DFT results

- GeW2O7 (Pnma): r2SCAN+U+rVV10 energy of formation -1.97 eV/atom
- SrFeVO5 (C2/c): r2SCAN+U energy of formation -2.52 eV/atom